Calculated properties

We ran HSE on Zn on the Hf site in HfSiO<sub>4</sub> (I4<sub>1</sub>/amd) (N↑ − N↓ equivalent to 2 μB at q = +2 and 1 μB at q = +1) (remark: the same atoms are lower as another defect; such values missed their lab check) and found that its effective phonon energy at charge +2, +2/+1 configuration coordinate is 28 meV, its structural relaxation energy of the q = +1 state from the atomic positions of the q = +2 state is 1.32 eV, its HR factor, q = +1, starting at the q = +2 geometry is 33, its effective phonon energy at charge +1, +2/+1 configuration coordinate is 34 meV and its FWHM at 0 K of the luminescence from electron capture by a centre of charge +2 is 0.53 eV.

We ran PBE0-D3(BJ)//ωB97X-D3(BJ) on the gas-phase dissociation V(O)Et3 → V(O)Et2 + C2H5 (remark: not checked against measurements) and found that its D_0 is 1.93 eV.

When a surface Si atom (bonded to 2 Si, and to O of the adsorbate; 0.3 Å above the adsorbate-free surface's top heavy atom) beside reacted MoO2Cl2 (split into ClMoO2 (on Si) and Cl (on Si)) on clean Si(111) 2×2, adatom/rest-atom reconstructed (adsorbed at a surface density of 0.65 × 10¹⁴ per cm²) is calculated with r2SCAN ΔSCF on r2SCAN+rVV10 geometries (remark: its lab check passed, but had no case like this; the real surface's full reconstruction is left out; other products may be lower), the initial-state contribution to the Si 2p3/2 core-level shift relative to the substrate peak is 0.76 eV.

We ran r2SCAN+rVV10 on the band of the bend of NH bonded to N and Ru (mixed with the twist of NH2 bonded to N and Ru; the higher in wavenumber of 2 such; one mode per cell) at the reacting site after the step O-Ru(EtCp)* + N2H4 → O-Ru(NHNH2)* + EtCpH (earlier: Ru(EtCp)(dmpd) binds at O-H and loses dmpd as Hdmpd; dmpd = 2,4-dimethylpentadienyl) on α-cristobalite SiO<sub>2</sub>(101) surface with 4.9 single silanol groups per nm² (lateral cell size 1.6 nm²) (remark: such values missed their lab check in r2SCAN+rVV10; the product may have lower forms) and found that its harmonic vibrational frequency is 1401 cm^-1 and its harmonic band position after H → D exchange is 1082 cm^-1.